DFT results

Calculations on a Zn atom (bonded to 4 O and 1 H; to 4 O without the defect; 2.02 Å from the defect) at interstitial H (charge -1; as H on metal; nearest metals In at 1.8 Å, Zn at 2.0 Å, In at 2.2 Å, In at 2.7 Å and Zn at 2.8 Å) in amorphous form of InGaZnO$_4$ with r2SCAN (remark: not checked against measurements; a learned potential made the glass; usually not the lowest form at this charge; without the cell's charged background, about 0.2 eV higher per unit of positive charge; with the core hole its sign may differ) yield an initial-state Zn 1s binding-energy shift (relative to its element's mean in the defect-free film) of -0.17 eV and an initial-state Zn 1s binding-energy shift (relative to the same atom without the defect) of -0.13 eV. With r2SCAN, we obtain for a Zn atom (bonded to 4 O; 3.83 Å from the defect) at interstitial H (charge -1; as a hydroxyl; nearest metals Zn at 2.4 Å, Zn at 2.5 Å, Ga at 2.5 Å, Ga at 2.8 Å and In at 3.2 Å) in a-In–Ga–Zn–O with cation ratio In:Ga:Zn = 1:1:4 (remark: not checked against measurements; a learned potential made the glass; it may ionize in a larger cell; metals trap two of the electrons, and in HSE06 such forms are almost never as stable as charge +1; includes a lasting rearrangement of the glass; without the cell's charged background, about 0.2 eV higher per unit of positive charge; with the core hole its sign may differ) an initial-state Zn 1s binding-energy shift (relative to its element's mean in the defect-free film) of -0.01 eV and an initial-state Zn 1s binding-energy shift (relative to the same atom without the defect) of 0.06 eV.